Relaxed structures from a DFT study of Cl on C's site at the Si core of the basal 30° Shockley partial in SiC (P63mc)

They can include metastable forms and reference structures, such as a clean host or a free molecule. Learned potentials proposed many of the starting structures, and made any amorphous part.

The defect in the perfect supercell (C447ClSi448, charge -1), relaxed in r2SCAN:
896
Lattice="18.6574 -20.1532 -1.5388 18.6574 20.1532 1.5388 0 0 12.3107" pbc="T T T"
C 17.757 -15.734 0.014
Si 15.969 -15.102 -0.004
Si 21.345 -15.078 0.013
C 15.989 -13.22 -0.001
C 21.329 -13.199 0.008
Si 14.21 -12.591 -0.002
Si 19.548 -12.59 -0.003
Si 24.88 -12.592 0.002
C 14.213 -10.697 -0.001
C 19.545 -10.694 -0.001
C 24.879 -10.695 0.001
Si 10.66 -10.077 0
Si 15.992 -10.074 -0.001
Si 21.325 -10.073 0
Si 26.655 -10.077 0.001
C 10.661 -8.188 0
C 15.991 -8.185 0
C 21.323 -8.183 0
C 26.654 -8.187 0
Si 7.108 -7.56 0.001
Si 12.437 -7.555 0
Si 17.768 -7.554 0
Si 23.1 -7.555 0
Si 28.43 -7.558 0.001
C 7.109 -5.667 0.001
C 12.438 -5.662 0.001
C 17.768 -5.659 0
C 23.099 -5.66 0
C 28.43 -5.664 0.001
Si 5.333 -5.043 0.001
Si 10.661 -5.038 0.001
Si 15.991 -5.037 0
Si 21.323 -5.037 0
Si 26.653 -5.038 0
Si 31.981 -5.045 0.002
C 5.334 -3.158 0.002
C 10.662 -3.151 0.001
C 26.652 -3.15 0
C 31.98 -3.158 0.002
C 15.992 -3.149 0
C 21.322 -3.149 0
Si 3.559 -2.524 0.003
Si 8.884 -2.518 0.001
Si 14.215 -2.518 0
Si 19.545 -2.519 0
Si 24.876 -2.519 0
Si 30.204 -2.519 0.001
C 35.513 -0.676 0.01
C 3.56 -0.632 0.006
C 8.887 -0.625 0.001
C 14.217 -0.625 0.001
C 19.545 -0.624 0
C 24.874 -0.624 0
C 30.203 -0.625 0.001
Si 5.357 -0.007 0.003
Si 10.662 0.001 0.001
Si 15.992 -0.001 0
Si 21.322 -0.001 0
Si 26.651 -0.001 -0.001
Si 17.624 -17.555 0.25
C 15.092 -15.737 1.539
C 20.436 -15.737 1.538
C 13.323 -13.224 1.538
C 18.659 -13.218 1.538
C 23.997 -13.21 1.546
Si 16.88 -12.592 1.54
Si 22.22 -12.583 1.546
C 11.548 -10.7 1.539
C 16.88 -10.697 1.538
C 22.215 -10.689 1.541
Si 13.325 -10.075 1.539
Si 18.658 -10.072 1.537
Si 23.992 -10.073 1.54
C 7.996 -8.191 1.539
C 13.326 -8.187 1.539
C 18.657 -8.183 1.538
C 23.989 -8.183 1.539
C 29.318 -8.19 1.54
Si 9.773 -7.558 1.539
Si 15.103 -7.555 1.538
Si 20.434 -7.554 1.539
Si 25.766 -7.556 1.539
C 9.774 -5.664 1.539
C 15.103 -5.661 1.539
C 20.434 -5.659 1.539
C 25.765 -5.661 1.539
C 31.094 -5.667 1.541
Si 7.997 -5.04 1.54
Si 13.326 -5.037 1.539
Si 18.657 -5.037 1.539
Si 23.988 -5.037 1.539
Si 29.317 -5.04 1.54
C 7.999 -3.154 1.541
C 29.316 -3.152 1.54
C 13.327 -3.15 1.539
C 18.657 -3.149 1.539
C 23.987 -3.149 1.539
Si 6.221 -2.522 1.545
Si 11.549 -2.518 1.54
Si 16.88 -2.519 1.539
Si 22.21 -2.518 1.539
Si 27.54 -2.519 1.539
Si 32.864 -2.526 1.542
C 6.226 -0.637 1.548
C 11.552 -0.625 1.54
C 16.881 -0.624 1.539
C 22.21 -0.624 1.539
C 27.538 -0.625 1.539
C 32.866 -0.63 1.541
Si 7.997 0.002 1.542
Si 13.327 -0.001 1.54
Si 18.657 -0.001 1.539
Si 23.986 -0.001 1.538
Si 29.314 -0.001 1.538
C 8.02 1.889 1.55
C 13.332 1.887 1.54
C 18.658 1.887 1.539
C 23.984 1.887 1.538
C 29.307 1.887 1.539
Si 4.437 2.546 1.461
Si 9.782 2.518 1.545
Si 15.105 2.517 1.539
Si 20.434 2.517 1.539
Si 25.761 2.518 1.537
Si 31.082 2.519 1.535
C 9.781 4.414 1.54
C 15.106 4.412 1.54
C 20.434 4.411 1.539
C 25.761 4.413 1.538
C 31.088 4.415 1.537
Si 8 5.034 1.539
Si 13.328 5.035 1.54
Si 18.657 5.034 1.539
Si 23.986 5.035 1.538
Si 29.313 5.037 1.537
C 8 6.927 1.54
C 13.328 6.924 1.54
C 18.657 6.922 1.539
C 23.986 6.924 1.539
C 29.315 6.927 1.538
Si 11.55 7.555 1.54
Si 16.88 7.553 1.54
Si 22.21 7.553 1.539
Si 27.54 7.557 1.539
C 11.55 9.45 1.54
C 16.88 9.446 1.54
C 22.211 9.447 1.54
C 27.54 9.451 1.539
Si 13.326 10.071 1.54
Si 18.657 10.068 1.54
Si 23.988 10.072 1.539
C 13.325 11.959 1.54
C 18.657 11.956 1.54
C 23.989 11.958 1.54
Si 15.102 12.587 1.54
Si 20.435 12.585 1.54
C 15.101 14.48 1.541
C 20.436 14.478 1.541
Si 18.657 15.09 1.542
C 18.655 16.982 1.544
Si 16.854 17.58 1.543
C 18.648 -18.273 1.578
Si 20.442 -17.641 1.55
Si 18.669 -15.103 1.554
C 0.892 -0.676 1.566
Si 2.675 -0.012 1.554
Si 34.639 -0.017 1.553
C 2.668 1.835 1.615
C 34.613 1.88 1.562
C 4.464 4.444 1.556
Si 18.653 19.808 1.55
Si 17.758 -17.634 3.126
C 17.764 -15.735 3.078
Si 15.986 -15.115 3.082
Si 21.329 -15.117 3.081
C 15.99 -13.224 3.077
C 21.326 -13.221 3.077
Si 14.213 -12.594 3.078
Si 19.552 -12.586 3.076
Si 24.882 -12.589 3.081
C 14.214 -10.698 3.077
C 19.549 -10.691 3.074
C 24.881 -10.693 3.08
Si 10.66 -10.077 3.078
Si 15.992 -10.074 3.077
Si 21.326 -10.07 3.078
Si 26.656 -10.075 3.079
C 10.661 -8.188 3.078
C 15.991 -8.185 3.077
C 21.323 -8.181 3.078
C 26.654 -8.186 3.078
Si 7.108 -7.56 3.078
Si 12.437 -7.556 3.078
Si 17.768 -7.554 3.077
Si 23.1 -7.553 3.078
Si 28.43 -7.558 3.078
C 7.109 -5.667 3.079
C 12.438 -5.662 3.078
C 17.768 -5.659 3.077
C 23.099 -5.659 3.078
C 28.429 -5.663 3.079
Si 5.333 -5.044 3.081
Si 10.661 -5.038 3.078
Si 15.991 -5.037 3.078
Si 21.322 -5.037 3.078
Si 26.653 -5.038 3.078
Si 31.981 -5.044 3.08
C 5.334 -3.162 3.082
C 10.663 -3.151 3.079
C 26.651 -3.15 3.078
C 31.979 -3.155 3.081
C 15.992 -3.149 3.078
C 21.322 -3.148 3.077
Si 3.562 -2.525 3.087
Si 8.885 -2.518 3.079
Si 14.215 -2.519 3.078
Si 19.545 -2.518 3.078
Si 24.875 -2.519 3.078
Si 30.203 -2.521 3.079
C 3.56 -0.639 3.087
C 8.889 -0.626 3.08
C 14.217 -0.625 3.078
C 19.545 -0.624 3.078
C 24.873 -0.625 3.077
C 30.2 -0.627 3.078
C 35.532 -0.635 3.085
Si 5.335 0.015 3.076
Si 10.663 0 3.08
Si 15.992 -0.001 3.078
Si 21.322 -0.001 3.078
Si 26.65 -0.001 3.077
Si 31.976 -0.003 3.082
C 5.341 1.898 3.067
C 10.673 1.887 3.082
C 15.995 1.887 3.078
C 21.321 1.887 3.077
C 26.645 1.887 3.076
C 31.959 1.886 3.081
Si 7.108 2.518 3.079
Si 12.443 2.517 3.08
Si 17.77 2.517 3.078
Si 23.097 2.518 3.077
Si 28.42 2.518 3.076
Si 33.724 2.521 3.101
C 7.119 4.417 3.081
C 12.443 4.413 3.079
C 17.77 4.411 3.078
C 23.098 4.412 3.077
C 28.424 4.414 3.076
Si 5.344 5.049 3.086
Si 10.664 5.036 3.079
Si 15.993 5.034 3.078
Si 21.322 5.035 3.078
Si 26.65 5.036 3.077
Si 31.973 5.04 3.078
C 10.664 6.926 3.079
C 15.993 6.923 3.078
C 21.322 6.923 3.078
C 26.651 6.925 3.077
Si 8.886 7.556 3.079
Si 14.215 7.553 3.078
Si 19.546 7.553 3.078
Si 24.875 7.555 3.078
Si 30.204 7.558 3.077
C 14.215 9.448 3.079
C 19.546 9.446 3.079
C 24.876 9.449 3.078
C 8.886 9.453 3.078
Si 10.661 10.074 3.078
Si 15.991 10.069 3.079
Si 21.323 10.07 3.079
Si 26.653 10.074 3.078
C 15.991 11.957 3.08
C 21.323 11.957 3.079
Si 12.437 12.591 3.079
Si 17.768 12.584 3.08
Si 23.102 12.589 3.079
C 17.766 14.477 3.082
C 23.103 14.48 3.079
Si 15.986 15.096 3.084
Si 21.328 15.099 3.081
C 15.982 16.982 3.088
C 21.331 16.983 3.084
Si 19.557 17.581 3.104
Si 18.654 -20.143 4.628
C 18.645 -18.259 4.635
Si 20.428 -17.635 4.627
C 15.093 -15.745 4.612
C 20.435 -15.734 4.617
Si 18.662 -15.103 4.612
C 13.323 -13.225 4.615
C 18.662 -13.21 4.609
C 23.993 -13.222 4.617
Si 16.882 -12.59 4.615
Si 22.215 -12.594 4.617
C 11.548 -10.7 4.616
C 16.881 -10.694 4.615
C 22.214 -10.695 4.616
Si 13.325 -10.075 4.616
Si 18.659 -10.071 4.614
Si 23.991 -10.072 4.617
C 7.996 -8.191 4.617
C 13.326 -8.186 4.616
C 18.657 -8.182 4.615
C 23.988 -8.183 4.617
C 29.319 -8.19 4.617
Si 9.772 -7.557 4.616
Si 15.103 -7.555 4.616
Si 20.434 -7.553 4.616
Si 25.765 -7.556 4.617
C 9.773 -5.663 4.617
C 15.103 -5.66 4.616
C 20.434 -5.658 4.616
C 25.764 -5.661 4.617
C 31.093 -5.667 4.618
Si 7.996 -5.038 4.617
Si 13.326 -5.037 4.617
Si 18.657 -5.037 4.616
Si 23.988 -5.037 4.617
Si 29.317 -5.04 4.618
C 7.998 -3.152 4.618
C 29.315 -3.152 4.618
C 13.328 -3.15 4.617
C 18.657 -3.148 4.617
C 23.987 -3.149 4.617
Si 6.22 -2.516 4.618
Si 11.55 -2.518 4.617
Si 16.88 -2.519 4.617
Si 22.21 -2.518 4.617
Si 27.539 -2.519 4.617
Si 32.869 -2.522 4.62
C 0.888 -0.63 4.625
C 6.221 -0.625 4.618
C 11.554 -0.625 4.618
C 16.881 -0.624 4.617
C 22.209 -0.624 4.616
C 27.536 -0.626 4.616
C 32.866 -0.628 4.619
Si 2.668 0.005 4.618
Si 7.996 0.002 4.618
Si 13.328 -0.001 4.617
Si 18.657 -0.001 4.617
Si 23.986 -0.001 4.617
Si 29.312 -0.001 4.618
Si 34.643 -0.002 4.628
C 2.665 1.892 4.629
C 8.006 1.889 4.619
C 13.334 1.887 4.618
C 18.658 1.887 4.617
C 23.983 1.887 4.616
C 29.301 1.887 4.614
C 34.635 1.889 4.612
Si 4.45 2.518 4.605
Si 9.777 2.518 4.618
Si 15.107 2.517 4.617
Si 20.434 2.517 4.617
Si 25.76 2.518 4.616
Si 31.073 2.519 4.62
C 4.448 4.419 4.617
C 9.78 4.414 4.619
C 15.107 4.412 4.617
C 20.434 4.411 4.617
C 25.761 4.413 4.615
C 31.085 4.415 4.615
Si 8.001 5.036 4.618
Si 13.329 5.035 4.617
Si 18.658 5.034 4.617
Si 23.986 5.035 4.616
Si 29.312 5.038 4.616
C 8.001 6.929 4.619
C 13.329 6.924 4.617
C 18.657 6.922 4.617
C 23.986 6.924 4.617
C 29.315 6.927 4.616
Si 11.551 7.555 4.617
Si 16.88 7.553 4.617
Si 22.21 7.553 4.617
Si 27.539 7.557 4.616
C 16.88 9.446 4.618
C 22.211 9.447 4.617
C 11.55 9.45 4.617
C 27.54 9.451 4.617
Si 13.326 10.071 4.617
Si 18.657 10.069 4.618
Si 23.988 10.072 4.617
C 13.325 11.959 4.618
C 18.657 11.956 4.619
C 23.989 11.959 4.618
Si 15.101 12.587 4.62
Si 20.435 12.587 4.619
C 15.099 14.479 4.621
C 20.434 14.479 4.62
Si 18.655 15.096 4.625
C 18.652 16.981 4.63
Si 16.877 17.621 4.624
Si 18.652 20.138 4.636
C 17.77 -15.713 6.136
Si 19.552 -12.583 6.149
C 31.956 1.889 6.147
Si 33.735 2.502 6.144
Si 17.701 -17.613 6.21
Si 15.988 -15.11 6.153
Si 21.325 -15.119 6.159
C 15.988 -13.216 6.151
C 21.325 -13.221 6.155
Si 14.211 -12.591 6.154
Si 24.881 -12.59 6.153
C 14.213 -10.695 6.154
C 19.549 -10.688 6.152
C 24.88 -10.694 6.153
Si 10.659 -10.075 6.155
Si 15.991 -10.072 6.153
Si 21.326 -10.07 6.153
Si 26.655 -10.076 6.155
C 10.66 -8.187 6.155
C 15.991 -8.183 6.154
C 21.323 -8.181 6.154
C 26.654 -8.186 6.156
Si 7.108 -7.559 6.156
Si 12.437 -7.555 6.155
Si 17.769 -7.554 6.155
Si 23.1 -7.553 6.155
Si 28.43 -7.558 6.156
C 7.108 -5.665 6.156
C 12.438 -5.661 6.155
C 17.769 -5.659 6.155
C 23.1 -5.659 6.156
C 28.429 -5.664 6.156
Si 5.331 -5.04 6.157
Si 10.661 -5.038 6.156
Si 15.992 -5.037 6.155
Si 21.323 -5.037 6.155
Si 26.653 -5.038 6.156
Si 31.981 -5.043 6.157
C 5.332 -3.154 6.157
C 10.663 -3.151 6.156
C 26.651 -3.15 6.156
C 31.979 -3.156 6.156
C 15.992 -3.149 6.155
C 21.322 -3.148 6.155
Si 3.556 -2.518 6.158
Si 8.885 -2.517 6.156
Si 14.215 -2.519 6.156
Si 19.545 -2.518 6.155
Si 24.875 -2.519 6.156
Si 30.204 -2.52 6.156
C 3.554 -0.626 6.159
C 8.888 -0.625 6.157
C 14.218 -0.625 6.156
C 19.545 -0.624 6.156
C 24.873 -0.625 6.155
C 30.2 -0.627 6.155
C 35.54 -0.639 6.154
Si 5.333 0.005 6.157
Si 10.662 0 6.156
Si 15.993 -0.001 6.156
Si 21.322 -0.001 6.155
Si 26.65 -0.001 6.156
Si 31.978 0.001 6.16
C 5.335 1.891 6.155
C 10.67 1.888 6.156
C 15.996 1.887 6.156
C 21.321 1.887 6.155
C 26.645 1.887 6.154
Si 7.111 2.515 6.155
Si 12.443 2.517 6.156
Si 17.77 2.517 6.156
Si 23.098 2.517 6.155
Si 28.422 2.518 6.156
C 7.113 4.414 6.156
C 12.444 4.412 6.156
C 17.771 4.411 6.156
C 23.098 4.412 6.155
C 28.422 4.414 6.154
Si 5.332 5.036 6.157
Si 10.665 5.035 6.156
Si 15.993 5.034 6.156
Si 21.322 5.035 6.155
Si 26.649 5.036 6.154
Si 31.979 5.036 6.155
C 10.665 6.926 6.156
C 15.993 6.923 6.156
C 21.322 6.923 6.156
C 26.65 6.925 6.155
Si 8.887 7.557 6.156
Si 14.215 7.553 6.156
Si 19.546 7.552 6.156
Si 24.875 7.555 6.155
Si 30.205 7.558 6.155
C 14.215 9.448 6.156
C 19.546 9.446 6.156
C 24.875 9.449 6.156
C 8.887 9.454 6.156
Si 10.662 10.074 6.156
Si 15.991 10.069 6.157
Si 21.323 10.07 6.156
Si 26.652 10.075 6.156
C 15.991 11.956 6.157
C 21.323 11.957 6.157
Si 12.437 12.592 6.157
Si 17.767 12.585 6.158
Si 23.1 12.591 6.157
C 17.765 14.477 6.16
C 23.1 14.483 6.157
Si 15.989 15.105 6.159
Si 21.323 15.108 6.159
C 15.988 16.993 6.159
C 21.323 16.994 6.16
Si 19.548 17.628 6.165
C 34.604 1.845 7.633
C 18.705 -18.32 7.66
Si 20.438 -17.652 7.697
C 15.076 -15.71 7.687
C 20.432 -15.738 7.701
Si 18.661 -15.082 7.674
C 13.315 -13.211 7.693
C 18.661 -13.2 7.687
C 23.995 -13.212 7.688
Si 16.878 -12.585 7.688
Si 22.218 -12.584 7.687
C 11.544 -10.695 7.693
C 16.879 -10.691 7.692
C 22.214 -10.689 7.691
Si 13.323 -10.072 7.693
Si 18.658 -10.072 7.693
Si 23.991 -10.073 7.693
C 7.996 -8.191 7.694
C 13.325 -8.184 7.693
C 18.657 -8.183 7.694
C 23.989 -8.183 7.694
C 29.318 -8.19 7.695
Si 9.772 -7.557 7.694
Si 15.103 -7.555 7.694
Si 20.435 -7.554 7.694
Si 25.766 -7.556 7.695
C 9.773 -5.663 7.694
C 15.103 -5.66 7.694
C 20.434 -5.659 7.694
C 25.765 -5.661 7.695
C 31.093 -5.668 7.695
Si 7.996 -5.038 7.695
Si 13.326 -5.037 7.694
Si 18.657 -5.037 7.694
Si 23.988 -5.037 7.695
Si 29.317 -5.04 7.695
C 7.997 -3.152 7.695
C 29.316 -3.152 7.695
C 13.328 -3.15 7.695
C 18.657 -3.149 7.694
C 23.987 -3.149 7.695
Si 6.22 -2.517 7.696
Si 11.55 -2.518 7.695
Si 16.88 -2.519 7.694
Si 22.211 -2.518 7.694
Si 27.54 -2.519 7.694
Si 32.866 -2.524 7.697
C 0.891 -0.641 7.695
C 6.221 -0.625 7.697
C 11.553 -0.625 7.694
C 16.881 -0.625 7.695
C 22.21 -0.624 7.694
C 27.537 -0.625 7.694
C 32.86 -0.638 7.695
Si 2.666 0.004 7.701
Si 7.996 0.002 7.695
Si 13.328 -0.001 7.694
Si 18.657 -0.001 7.694
Si 23.986 -0.001 7.694
Si 29.315 0.001 7.696
Si 34.633 -0.009 7.678
C 2.674 1.891 7.692
C 8.006 1.889 7.693
C 13.334 1.887 7.694
C 18.658 1.887 7.695
C 23.985 1.887 7.694
C 29.307 1.888 7.691
Si 4.452 2.517 7.707
Si 9.777 2.518 7.694
Si 15.106 2.517 7.694
Si 20.434 2.517 7.694
Si 25.762 2.518 7.694
Si 31.09 2.518 7.698
C 4.447 4.418 7.695
C 9.78 4.414 7.693
C 15.107 4.412 7.695
C 20.434 4.411 7.694
C 25.762 4.413 7.694
C 31.084 4.417 7.689
Si 8.001 5.036 7.694
Si 13.329 5.035 7.695
Si 18.658 5.034 7.695
Si 23.987 5.035 7.694
Si 29.314 5.037 7.692
C 8.001 6.929 7.693
C 13.329 6.924 7.695
C 18.658 6.922 7.695
C 23.986 6.924 7.694
C 29.313 6.928 7.693
Si 11.551 7.555 7.695
Si 16.881 7.552 7.695
Si 22.211 7.553 7.694
Si 27.539 7.557 7.693
C 16.881 9.446 7.695
C 22.211 9.447 7.695
C 11.551 9.45 7.695
C 27.539 9.452 7.694
Si 13.326 10.072 7.695
Si 18.657 10.069 7.695
Si 23.988 10.072 7.695
C 13.326 11.96 7.695
C 18.657 11.955 7.696
C 23.989 11.96 7.695
Si 15.102 12.589 7.696
Si 20.434 12.588 7.696
C 15.1 14.483 7.696
C 20.434 14.48 7.696
Si 18.657 15.104 7.696
C 18.656 16.988 7.696
Si 16.882 17.627 7.696
Si 17.404 -17.416 8.617
C 17.751 -15.694 9.215
Si 15.97 -15.078 9.221
Si 21.343 -15.083 9.221
C 15.981 -13.199 9.232
C 21.329 -13.201 9.226
Si 14.205 -12.583 9.23
Si 19.548 -12.588 9.232
Si 24.88 -12.592 9.231
C 14.21 -10.69 9.232
C 19.545 -10.692 9.234
C 24.879 -10.695 9.232
Si 10.659 -10.075 9.233
Si 15.991 -10.073 9.232
Si 21.324 -10.073 9.232
Si 26.654 -10.077 9.233
C 10.66 -8.187 9.233
C 15.991 -8.184 9.233
C 21.323 -8.183 9.233
C 26.654 -8.187 9.233
Si 7.108 -7.56 9.233
Si 12.437 -7.555 9.233
Si 17.769 -7.554 9.232
Si 23.1 -7.555 9.233
Si 28.43 -7.558 9.234
C 7.11 -5.667 9.234
C 12.438 -5.661 9.233
C 17.769 -5.659 9.233
C 23.099 -5.66 9.233
C 28.43 -5.664 9.234
Si 5.333 -5.044 9.233
Si 10.661 -5.038 9.233
Si 15.992 -5.037 9.233
Si 21.323 -5.037 9.233
Si 26.653 -5.038 9.234
Si 31.98 -5.046 9.233
C 5.334 -3.161 9.233
C 10.663 -3.151 9.234
C 26.652 -3.15 9.234
C 31.978 -3.162 9.233
C 15.992 -3.149 9.233
C 21.322 -3.149 9.233
Si 3.561 -2.525 9.23
Si 8.885 -2.517 9.234
Si 14.215 -2.519 9.233
Si 19.546 -2.519 9.233
Si 24.876 -2.519 9.233
Si 30.205 -2.518 9.233
C 3.559 -0.639 9.233
C 8.889 -0.626 9.233
C 14.217 -0.625 9.233
C 19.546 -0.624 9.233
C 24.874 -0.624 9.233
C 30.204 -0.625 9.233
C 35.531 -0.633 9.234
Si 5.334 0.014 9.239
Si 10.663 0 9.233
Si 15.992 -0.001 9.233
Si 21.322 -0.001 9.233
Si 26.652 -0.001 9.233
Si 31.983 0.013 9.23
C 5.345 1.897 9.245
C 10.673 1.887 9.23
C 15.995 1.887 9.233
C 21.322 1.887 9.233
C 26.648 1.888 9.233
C 31.985 1.897 9.221
Si 7.11 2.517 9.233
Si 12.443 2.517 9.232
Si 17.77 2.517 9.233
Si 23.098 2.518 9.233
Si 28.428 2.517 9.232
Si 33.83 2.546 9.203
C 7.119 4.417 9.231
C 12.443 4.413 9.233
C 17.77 4.411 9.233
C 23.098 4.412 9.233
C 28.426 4.413 9.232
Si 5.343 5.046 9.226
Si 10.664 5.035 9.233
Si 15.993 5.034 9.233
Si 21.322 5.035 9.233
Si 26.652 5.036 9.232
Si 31.969 5.049 9.227
C 10.664 6.926 9.233
C 15.993 6.923 9.234
C 21.322 6.923 9.233
C 26.651 6.925 9.233
Si 8.885 7.556 9.233
Si 14.215 7.553 9.234
Si 19.546 7.553 9.234
Si 24.875 7.555 9.233
Si 30.201 7.564 9.232
C 14.215 9.448 9.234
C 19.546 9.446 9.234
C 24.876 9.449 9.233
C 8.886 9.453 9.233
Si 10.661 10.074 9.234
Si 15.991 10.069 9.234
Si 21.323 10.07 9.234
Si 26.652 10.075 9.233
C 15.991 11.956 9.234
C 21.323 11.957 9.234
Si 12.437 12.591 9.234
Si 17.768 12.586 9.234
Si 23.1 12.591 9.233
C 17.766 14.478 9.233
C 23.1 14.483 9.234
Si 15.99 15.107 9.234
Si 21.324 15.108 9.234
C 15.988 16.994 9.234
C 21.324 16.992 9.234
Si 19.549 17.626 9.23
C 2.682 1.833 10.713
Cl 18.651 -18.303 10.784
Si 21.162 -17.415 10.779
C 15.099 -15.737 10.768
C 20.46 -15.695 10.777
Si 18.664 -15.14 10.761
C 13.323 -13.223 10.771
C 18.657 -13.234 10.772
C 23.996 -13.217 10.772
Si 16.883 -12.591 10.769
Si 22.219 -12.586 10.771
C 11.547 -10.699 10.771
C 16.881 -10.695 10.772
C 22.214 -10.691 10.772
Si 13.324 -10.073 10.772
Si 18.657 -10.071 10.772
Si 23.991 -10.073 10.772
C 7.996 -8.191 10.772
C 13.325 -8.185 10.772
C 18.657 -8.182 10.772
C 23.989 -8.184 10.772
C 29.318 -8.191 10.773
Si 9.773 -7.557 10.772
Si 15.103 -7.555 10.772
Si 20.434 -7.554 10.772
Si 25.765 -7.556 10.772
C 9.774 -5.664 10.773
C 15.103 -5.66 10.772
C 20.434 -5.659 10.772
C 25.765 -5.661 10.772
C 31.094 -5.669 10.774
Si 7.997 -5.04 10.773
Si 13.326 -5.037 10.772
Si 18.657 -5.037 10.772
Si 23.988 -5.038 10.772
Si 29.318 -5.04 10.773
C 7.999 -3.154 10.773
C 29.317 -3.152 10.773
C 13.327 -3.15 10.772
C 18.657 -3.149 10.772
C 23.987 -3.149 10.772
Si 6.221 -2.522 10.77
Si 11.549 -2.518 10.773
Si 16.88 -2.519 10.772
Si 22.211 -2.519 10.772
Si 27.541 -2.519 10.772
Si 32.862 -2.527 10.769
C 0.892 -0.673 10.769
C 6.225 -0.637 10.767
C 11.552 -0.625 10.773
C 16.881 -0.624 10.772
C 22.21 -0.624 10.772
C 27.539 -0.625 10.772
C 32.861 -0.639 10.771
Si 2.676 -0.011 10.77
Si 7.997 0.003 10.772
Si 13.327 -0.001 10.772
Si 18.657 -0.001 10.772
Si 23.987 -0.001 10.772
Si 29.318 0.001 10.77
Si 34.633 -0.013 10.772
C 34.579 1.835 10.808
C 8.02 1.889 10.763
C 13.332 1.887 10.772
C 18.658 1.887 10.772
C 23.985 1.887 10.772
C 29.316 1.889 10.771
Si 4.442 2.539 10.848
Si 9.782 2.518 10.768
Si 15.105 2.517 10.772
Si 20.434 2.517 10.772
Si 25.762 2.518 10.771
Si 31.101 2.519 10.757
C 4.463 4.439 10.758
C 9.781 4.414 10.771
C 15.106 4.412 10.772
C 20.434 4.411 10.772
C 25.762 4.413 10.771
C 31.089 4.418 10.77
Si 8 5.034 10.773
Si 13.328 5.035 10.772
Si 18.658 5.034 10.772
Si 23.987 5.035 10.772
Si 29.316 5.037 10.771
C 8 6.927 10.772
C 13.328 6.924 10.773
C 18.657 6.922 10.772
C 23.987 6.924 10.772
C 29.314 6.928 10.771
Si 11.55 7.555 10.773
Si 16.88 7.553 10.773
Si 22.211 7.553 10.772
Si 27.54 7.557 10.772
C 11.55 9.45 10.772
C 16.88 9.446 10.773
C 22.211 9.447 10.772
C 27.54 9.452 10.772
Si 13.326 10.071 10.773
Si 18.657 10.069 10.773
Si 23.988 10.072 10.772
C 13.325 11.959 10.773
C 18.657 11.956 10.773
C 23.989 11.959 10.772
Si 15.102 12.587 10.772
Si 20.435 12.587 10.772
C 15.1 14.479 10.771
C 20.434 14.479 10.773
Si 18.656 15.098 10.77
C 18.654 16.983 10.768
Si 16.877 17.628 10.771
Si 18.658 20.141 10.766
Si 31.982 0.002 12.307
C 5.413 1.846 12.313
C 10.67 1.888 12.311
C 15.994 1.887 12.311
C 21.321 1.887 12.311
C 26.649 1.888 12.31
C 31.969 1.89 12.315
Si 7.14 2.502 12.312
Si 12.442 2.517 12.311
Si 17.769 2.517 12.311
Si 23.098 2.518 12.31
Si 28.428 2.518 12.307
Si 33.746 2.514 12.307
C 7.12 4.407 12.311
C 12.443 4.413 12.311
C 17.77 4.411 12.311
C 23.098 4.412 12.31
C 28.425 4.414 12.31
Si 5.338 5.041 12.311
Si 10.664 5.035 12.311
Si 15.993 5.034 12.311
Si 21.322 5.035 12.311
Si 26.651 5.036 12.31
Si 31.977 5.037 12.306
C 10.664 6.926 12.311
C 15.993 6.923 12.311
C 21.322 6.923 12.311
C 26.651 6.925 12.311
Si 8.885 7.556 12.311
Si 14.215 7.553 12.311
Si 19.546 7.553 12.311
Si 24.875 7.555 12.311
Si 30.203 7.558 12.31
C 14.215 9.448 12.312
C 19.546 9.446 12.312
C 24.876 9.449 12.311
C 8.885 9.453 12.311
Si 10.661 10.073 12.311
Si 15.991 10.069 12.312
Si 21.323 10.07 12.311
Si 26.653 10.075 12.311
C 15.991 11.957 12.312
C 21.324 11.957 12.312
Si 12.437 12.591 12.312
Si 17.768 12.584 12.311
Si 23.102 12.589 12.312
C 17.767 14.477 12.311
C 23.103 14.48 12.312
Si 15.987 15.098 12.309
Si 21.328 15.1 12.311
C 15.983 16.983 12.307
C 21.331 16.984 12.311
Si 19.556 17.585 12.297
